First-principles data

Formula; System; Functional; Remark; Result
bare Cu(110) slab; "surface Cu atom (bonded to 7 Cu, and to Si of the adsorbate; level with the adsorbate-free surface's top heavy atom; one of 2 alike) beside the adsorbed product of the step SiH2Cl2 → SiH2Cl* + Cl*, coverage 0.93 per nm²"; RPBE ΔSCF on r2SCAN+rVV10 geometries; "its lab check passed, but had no case like this; the product may have lower forms"; "Cu 2p3/2 core-level binding energy relative to EF (calibrated against one experimental peak) 932.59 eV; Cu 2p3/2 CLS relative to the substrate component -0.22 eV"
clean Cu2O(111) surface; "surface Cu atom (bonded to O, and to Cl of the adsorbate; 0.7 Å below the adsorbate-free surface's top heavy atom; Cu-O 1.88 Å, Cu-adsorbate Cl 2.23 Å) beside reacted Si(nPr)Cl3 (split into C3H7Cl2Si (on Cu and O) and Cl (on Cu)), coverage 0.81 per nm²"; HSE06 ΔSCF on r2SCAN+rVV10 geometries; "its lab check passed, but had no case like this; another termination may be more stable; the surface is metastable, as it has a lower form; includes a rearrangement of the slab; its calibration, in a metal, may not carry over; other products may be lower; less sure for a transition metal in a compound"; Cu 2p3/2 binding energy (referenced to the vacuum level of the adsorbate-free surface, calibrated to one measured line) 937.92 eV